Mo5Si3 (pentamolybdenum trisilicide) [#140], W5Si3-type, uniaxial tension along [110], other stress components relaxed / r2SCAN / lowest phonon frequency (of the zone-centre optical modes, negative if imaginary, at 10% tensile strain) 2.32 THz
WC (tungsten monocarbide) [#187], WC-type, uniaxial tension along [2-1-13], other stress components relaxed / r2SCAN (remark: past the first instability in r2SCAN) / lowest phonon frequency (over a small supercell's wavevectors without the translations, negative if imaginary, at 15% tensile strain) -2.16 THz
Pd2Al3 [#164], D5_13, tensile loading in the [10-10] direction under uniaxial stress / r2SCAN / lowest phonon frequency (over a small supercell's wavevectors without the translations, negative if imaginary, at 15% tensile strain) 1.44 THz
CuAl2 (copper dialuminide) [#140], C16-type structure, tensile axis [110], uniaxial stress state / r2SCAN (remark: the structure may change to another form before the highest stress; past the first instability in r2SCAN) / lowest phonon frequency (over a small supercell's wavevectors without the translations, negative if imaginary, at 15% tensile strain) -0.84 THz / lowest phonon frequency (over a small supercell's wavevectors without the translations, negative if imaginary, at 22.5% tensile strain) -2.07 THz